Computed values

Compound & Case & Method & Remark & Result \\
\hline
clean rutile GeO$_2$ (110) surface & ordered monolayer of the phosphonic acid C10H6F17O3P (R-PO(OH)2 → RPO3H* + H*, R = 1H,1H,2H,2H-perfluorodecyl, H* on a surface anion) & BEEF-vdW on rev-vdW-DF2 geometries & not checked against measurements; sensitive to the slab's thickness; a small difference, which magnifies errors; at one density or more, protons moved, so the layer isn't quite the equation's product & ΔE$_{rxn}$ per additional molecule for a coverage change from 2.24 to 2.80 nm⁻² (exothermic if negative) -2.9 eV \\
bare RuAl(110) & ordered monolayer of the phosphonic acid C6H6F9O3P (R-PO(OH)2 → RPO3H* + ½ H2, R = 1H,1H,2H,2H-perfluorohexyl) & r²SCAN+rVV10 on rev-vdW-DF2 geometries & not checked against measurements; r2SCAN+rVV10's magnetism here may be an artefact; a small difference, which magnifies errors & ΔE$_{rxn}$ per additional molecule for a coverage change from 2.28 to 2.66 nm⁻² (exothermic if negative) -0.8 eV; ΔE$_{rxn}$ per additional molecule for a coverage change from 2.66 to 3.19 nm⁻² (exothermic if negative) -3.8 eV \\
pristine (111) facet of Rh & ordered monolayer of the amine C4H11N (R-NH2 → RNH2*, R = butyl) & rev-vdW-DF2 & not checked against measurements; a small difference, which magnifies errors & ΔE$_{rxn}$ per additional molecule for a coverage change from 4.02 to 4.60 nm⁻² (exothermic if negative) -0.7 eV; ΔE$_{rxn}$ per additional molecule for a coverage change from 4.60 to 5.36 nm⁻² (exothermic if negative) -0.9 eV \\
alpha-phase Al$_2$O$_3$ with a clean exposed (1$\bar{1}$02) plane & ordered monolayer of the amine C8H19N (R-NH2 → RNH2*, R = octyl) & BEEF-vdW on rev-vdW-DF2 geometries & not checked against measurements; a small difference, which magnifies errors & ΔE$_{rxn}$ per additional molecule for a coverage change from 2.74 to 4.11 nm⁻² (exothermic if negative) -1.7 eV \\
bare NiAl(110) & ordered monolayer of the thiol C8H18S (R-SH → RS* + ½ H2, R = octyl) & optB88-vdW on rev-vdW-DF2 geometries & not checked against measurements; a small difference, which magnifies errors & ΔE$_{rxn}$ per additional molecule for a coverage change from 3.46 to 4.33 nm⁻² (exothermic if negative) -1.9 eV \\